Simulation summary

According to r2SCAN0, W4S5Se3 [Pm] (Pm order with 18% unlike pairs) (remark: doubtful: it includes the strain energy of another functional's geometry) has an energy relative to the Pm ordering with 25% unlike pairs of 2.456 meV atom⁻¹.